Simulation summary

- orthorhombic ScRhZn2Cd2 [Imm2, #44]: PBEsol (remark: doubtful: the cell and its end members may not have kept one structure) mixing energy relative to ScRhZn4 and ScRhCd4 in the F-43m structure 47.10 meV per atom